First-principles data

methylated amorphous SiO2 with 2.8 Si-CH3/nm² and 1.4 OH/nm² (model of SiOCH), bis(diethylamino)silane adsorbed on a full inhibitor layer of (dimethylamino)trimethylsilane (bound by SiMe3(NMe2) + H* → SiC3H9* + C2H7N; 0.7 per nm²), 1.45 nm² cell, gas at 10 Pa; transition-state theory on optB88-vdW//r2SCAN+rVV10 (remark: not checked against measurements; one patch of a glass that a learned potential made; the slab may have a lower form; with estimated vibrations); log10 of the equilibrium fractional coverage by the intact molecule, ignoring reactions (250 °C) -5.4